Simulation summary

Within GGA-PBEsol, LiHS [Pmc21, no. 26] (-1% uniaxial strain along [010]) is found to have an energy relative to the unstrained cell of 0.283 meV/atom and a uniaxial stress, positive in tension of -0.449 GPa. Within PET-MAD-S 1.6 (machine-learned potential), AlB3N4 [P3m1, no. 156] (-2% biaxial strain in the (11-20) plane) is found to have an energy relative to the unstrained cell of 14.61 meV/atom and a mean in-plane stress, positive in tension of -17.26 GPa.